## BaFePtP2 (F222, No. 22), uniaxially strained by -4.5% along [110], zero transverse strain
HSE12 results
electronic density of states near the Fermi level (within about 0.4 eV): 0.355 states/eV per atom
maximum site-projected spin moment: 3.124 μB

## K4HClBr2 (P2/m)
PBEsol results
Debye temperature derived from elastic moduli: 201.7 K

## HfZrSnSe6 (R-3, No. 148), R-3-ordered, unlike-pair fraction 100%
r2SCAN+D3(BJ) results
theoretical band gap: 0.25 eV

## CsOsF6 (R-3m), +1% uniaxial strain along [1-100], other dimensions held
r²SCAN results
total magnetic moment per atom: 0.38 μ_B/atom

## Li3SbSSe3 (R3m, No. 160)
HSE06 results
remark: doubtful
harmonic mean of the directional hole effective masses: 1.740 m_0

## Ti4AlSn (P-6m2, No. 187)
SevenNet-0 (machine-learned potential) results
softest optical mode frequency at q = 0 (negative if unstable): 12.36 cm⁻¹

## K2ZrF4Br2 (I4/mmm, No. 139)
PBEsol results
remark: doubtful
harmonic mean of the directional hole effective masses: 0.815 m_0

## MnFe4 (C2/m, No. 12), +2.4% (001) biaxial strain
MEAM (force field) results
strain energy per atom: 13.28 meV/atom
average in-plane stress (tensile positive): 7.182 GPa